With RPBE//rev-vdW-DF2, we obtain for TaBr₅ adsorbed on the CH₃-precovered Si-terminated TaSi₂(10-12) surface (6.5 CH₃/nm²) (1.53 nm² cell) (remark: a rough estimate, and no saddle; the path's top lies elsewhere) an energy to press the molecule through the layer, relative to the gas of 3.41 eV. Calculations on SiH₃N(CH₃)₂* on Si-terminated CoSi₂(111) at a preadsorbed Cp coverage of 4.0 nm⁻² (1.49 nm² cell) with optB88-vdW//rev-vdW-DF2 (remark: the layer has a lower arrangement that the search missed; a rough estimate, and no saddle) yield an energy to press the molecule through the layer, relative to the gas of 0.45 eV. With RPBE//rev-vdW-DF2, we obtain for SiH3CH3 adsorbed on Ru/Si-terminated CsCl-type RuSi(110) precovered with 8.2 CH3 per nm² (0.97 nm² cell) (remark: a rough estimate, and no saddle; the path's top lies elsewhere) an energy to press the molecule through the layer, relative to the gas of 1.61 eV. Calculations on Ni(CH2CHCH2)2 adsorbed on Ni-terminated δ-Ni2Si(100) (axes b < a < c) precovered with 6.7 CH3 per nm² (1.05 nm² cell) with rev-vdW-DF2 (remark: a rough estimate, and no saddle; the path's top lies elsewhere) yield an energy to press the molecule through the layer, relative to the gas of 1.01 eV.